DFT results

Q: What does HSE06 hybrid DFT give for Cl on O's site in amorphous WO3 (mean over sites) (remark: this method failed its lab check; a learned potential made the glass)?
A: The transition level above valence band (+1/0) is 3.28 eV and the transition level below conduction band (+1/0) is 0.48 eV.

Task: estimate the r²SCAN+rVV10 result for 69.3ZrO₂·26.1Ta₂O₅·4.6Lu₂O₃ glass (remark: a learned potential made the glass; this method failed its lab check; its conductivities tend to be low).
Answer: Allen-Feldman thermal conductivity at 300 K 0.833 W/(m K) and thermal diffusivity at 300 K 0.348 mm²/s